First-principles data

NiTi$_{6}$N$_{4}$ [Cmcm] | r²SCAN | shear modulus: 140 GPa | Young's modulus: 352 GPa
β-uranium disilicide | r²SCAN | bulk modulus: 104 GPa
SrGeSe$_{2}$ [P2$_{1}$/c] | an optimally tuned hybrid (PBE-based, with a spin-orbit correction) | theoretical excess of the least direct gap over the band gap, by the optimally tuned hybrid: 0.00 eV
MgCd$_{2}$S$_{3}$ [Cmc2$_{1}$], gap: HSE06, wavelength: 450, thickness: 500 | r2SCAN with independent particles and HSE06's gap, at long wavelengths | long-wave refractive index by independent particles: 2.17 | long-wave birefringence by independent particles: 0.007
ZrOTe [P4/nmm] | r2SCAN+rVV10 | shear modulus: 38 GPa | Young's modulus: 92 GPa
Co$_{5}$Ni$_{7}$ [Cmmm], (061) surface | r²SCAN | surface energy: 2.24 J/m²
Sc$_{5}$Ge$_{4}$ [Pnma], (101) surface | r2SCAN+rVV10 | surface energy: 1.46 J/m²
Ag(SO$_{2}$)(AsF$_{6}$) [P2$_{1}$/c] | HSE06 | theoretical band gap: 4.33 eV